Q: What does N12 give for Ta3Co4Ge2Si2 (Immm)?
A: The electronic density of states near the Fermi level (within about 0.4 eV) is 0.554 states/eV per atom.

Task: estimate the rVV10 result for the neutral nitrogen vacancy (site 8 of 8) in ordered Sc0.5In0.125Ga0.375N (P3m1) (48-atom cell, μ_i = μ_i(pure element)) (remark: doubtful: it includes the strain energy of another functional's geometry).
Answer: formation energy 3.14 eV

Q: What does TM give for a substitutional hafnium impurity at the zirconium site (11-fold site) in Zr6Bi2As (P31m) (sublattice concentration 1/18)?
A: The electronic density of states near the Fermi level (within about 0.4 eV) is 0.838 states/eV per atom.

Q: What does PET-MAD-S 1.6 (machine-learned potential) give for MoTaNbAlC3 (Pm)?
A: The largest normal-mode wavenumber at the simulation cell's Brillouin-zone center is 750.7 cm-1 and the ΔH_mix relative to MoNb2AlC3 (R3m) and MoTa2AlC3 (R3m) is -2.609 meV atom⁻¹.

Task: estimate the PBEsol result for the Eu2O2S (11-20) surface (P-3m1) (slab thickness = 3.8 Å).
Answer: total magnetic moment per atom 2.40 μB per atom

Task: estimate the r2SCAN result for the neutral palladium vacancy in V6CoPd (Pm-3) (32-atom cell, μ_i = μ_i(pure element)).
Answer: formation energy 3.67 eV

Task: estimate the HSE06 result for Sc3SbSe2 (C2/c).
Answer: calculated bandgap 0.00 eV

Task: estimate the PBEsol result for a substitutional strontium impurity at the calcium site in CaIrB (C2/m) (sublattice concentration 1/12).
Answer: electronic density of states near the Fermi level (within about 0.4 eV) 0.305 states/eV per atom

Q: What does TASK give for SrInP (P4/nmm)?
A: The electronic density of states near the Fermi level (within about 0.2 eV) is 0.171 states/eV per atom.

Task: estimate the r2SCAN result for ordered In0.625Al0.375Sb (Amm2).
Answer: unit cell dimension a 4.533 Å, b-axis length 9.068 Å and c-axis length 25.62 Å

Q: What does HSE06 give for a substitutional silicon impurity at the tin site in stannite copper cadmium tin selenide (20% Si doping) (remark: doubtful)?
A: The calculated widest gap in the density of states around E_F is 0.771 eV.
Measurements on undoped Cu2CdSnSe4 (I-42m) find a band gap of 0.9 eV.

Q: What does B3LYP give for a neutral Mn interstitial in RbMnO6I (P312) (27-atom cell)?
A: The calculated widest gap in the density of states around E_F is 2.444 eV, the calculated highest occupied to lowest unoccupied eigenvalue gap is 2.444 eV, the total spin moment per cell is 16 μB and the maximum site-projected spin moment is 4.542 μB.

Q: What does r2SCAN give for CoCu3Ni (Cm)?
A: The K_0 is 175 GPa.

Q: What does r2SCAN give for La2Pt4Al3Si (P-4m2)?
A: The electronic density of states near the Fermi level (within about 0.4 eV) is 0.559 states/eV per atom.

Task: estimate the BEEF-vdW result for the Y6MoSb2 (10-10) surface (P-62m) (slab thickness = 14.0 Å).
Answer: electronic density of states near the Fermi level (within about 0.2 eV) 0.859 states/eV per atom

Task: estimate the r2SCAN result for ordered MgPb3Te2.5S0.5Se (P1).
Answer: harmonic mean of the directional hole effective masses 0.169 mₑ